DFT results

* 52.2°-misoriented bicrystal of CsCl-type IrAl with Al replaced by Ir at the asymmetric Σ75 (3 -4 0)/(2 -11 10) interface, 5.95 antisite defects per nm², lowest-energy structure found: PBEsol + SOC + Landauer transport (remark: the same calculation in r2SCAN missed its lab check on pure metals' clean boundaries; includes any change in the boundary's own structure; may not be converged) solute-induced increase in specific grain boundary resistance -1.07 fΩ m²
* Cu at the Σ5 (210)[001] symmetric tilt grain boundary in fcc Rh, substituting for Rh, 3.1 solute atoms per nm²: LAK + Landauer transport (remark: the same calculation in r2SCAN missed its lab check on pure metals' clean boundaries; may not be converged) solute-induced increase in specific grain boundary resistance 0.124 fΩ m², areal resistance 0.426 fΩ m², mean electron reflection probability 50.2 %, specific Landauer conductance (per unit area) 1.180 ×10¹⁵ S/m²
* Al at the Σ5 CSL twist boundary on the (001) plane of fcc Ir, substitutional (Ir replaced), solute loading 1.35 atoms per nm²: PBEsol + SOC + Landauer transport (remark: the same calculation in r2SCAN missed its lab check on pure metals' clean boundaries; may not be converged) solute-induced increase in specific grain boundary resistance 0.045 fΩ m², areal resistance 0.657 fΩ m², mean electron reflection probability 55.8 %, specific Landauer conductance (per unit area) 0.8495 ×10¹⁵ S/m²
* Cl at the Σ9 (114)[1-10] symmetric tilt boundary in face-centred cubic Cu, substitutional (Cu replaced), solute loading 0.92 atoms per nm²: r2SCAN + Landauer transport (remark: this method missed its lab check on pure metals' clean boundaries; a lower structure may exist; may not be converged; the boundary changed form in its last relaxation) solute-induced increase in specific grain boundary resistance 0.13 fΩ m², areal resistance 0.248 fΩ m², mean electron reflection probability 21.9 %, specific Landauer conductance (per unit area) 0.8843 ×10¹⁵ S/m²
* interstitial C at the asymmetric 52.2° grain boundary (3 -4 0)/(2 -11 10) (Σ75) in CsCl-type NiAl, site ranked 77 of 108 from the most stable by a learned potential, 0.81 solute atoms per nm²: LAK + Landauer transport (remark: the same calculation in r2SCAN missed its lab check on pure metals' clean boundaries; may depend on the cell's size; may not be converged) solute-induced increase in specific grain boundary resistance 0.147 fΩ m², areal resistance 0.924 fΩ m², average probability that an electron coming from the (3 -4 0) grain is reflected 48.5 %, average probability that an electron coming from the (2 -11 10) grain is reflected 49.1 %, specific Landauer conductance (per unit area) 0.5275 ×10¹⁵ S/m²
* Ag at the (10-12)[1-210] symmetric tilt grain boundary in hcp Ru, substituting for Ru, 1.46 solute atoms per nm²: LAK + Landauer transport (remark: the same calculation in r2SCAN missed its lab check on pure metals' clean boundaries; may not be converged) solute-induced increase in specific grain boundary resistance 0.005 fΩ m², areal resistance 0.555 fΩ m², mean electron reflection probability 49.2 %, specific Landauer conductance (per unit area) 0.8876 ×10¹⁵ S/m²
* tantalum on the Al sublattice at the Σ3 (112)[1-10] symmetric tilt grain boundary in RuAl with the CsCl structure, segregant areal density 4.59 nm^-2: r2SCAN + Landauer transport (remark: this method missed its lab check on pure metals' clean boundaries; may not be converged) solute-induced increase in specific grain boundary resistance 0.245 fΩ m², areal resistance 0.901 fΩ m², mean electron reflection probability 55.2 %, specific Landauer conductance (per unit area) 0.6127 ×10¹⁵ S/m²
* N at the Σ11 (332)[1-10] symmetric tilt grain boundary in bcc Mo, interstitial, 4.3 solute atoms per nm²: PBEsol + Landauer transport (remark: the same calculation in r2SCAN missed its lab check on pure metals' clean boundaries; may not be converged) solute-induced increase in specific grain boundary resistance 0.114 fΩ m², areal resistance 1.00 fΩ m², mean electron reflection probability 55.5 %, specific Landauer conductance (per unit area) 0.5548 ×10¹⁵ S/m²
* Cl substituting for Al at the Σ11 (113)[1-10] symmetric tilt grain boundary in L12 Al3Sc, segregant areal density 1.81 nm^-2: r2SCAN + Landauer transport (remark: this method missed its lab check on pure metals' clean boundaries; may not be converged) solute-induced increase in specific grain boundary resistance -0.14 fΩ m², areal resistance 1.59 fΩ m², mean electron reflection probability 47.7 %, specific Landauer conductance (per unit area) 0.2994 ×10¹⁵ S/m²
* P substituting for Co at the Σ11 (113)[1-10] symmetric tilt grain boundary in fluorite CoSi₂, segregant areal density 1.07 nm^-2: LAK + Landauer transport (remark: the same calculation in r2SCAN missed its lab check on pure metals' clean boundaries; may not be converged) solute-induced increase in specific grain boundary resistance -0.080 fΩ m², areal resistance 1.98 fΩ m², mean electron reflection probability 61.1 %, specific Landauer conductance (per unit area) 0.3089 ×10¹⁵ S/m²
* θ-CuAl₂ symmetric tilt grain boundary (101)[010] with substitutional Mg on Al sites, segregant areal density 4.34 nm^-2: r2SCAN + Landauer transport (remark: this method missed its lab check on pure metals' clean boundaries; a lower structure of the clean boundary exists; may not be converged) solute-induced increase in specific grain boundary resistance 0.168 fΩ m², areal resistance 0.837 fΩ m², mean electron reflection probability 45.0 %, specific Landauer conductance (per unit area) 0.5375 ×10¹⁵ S/m²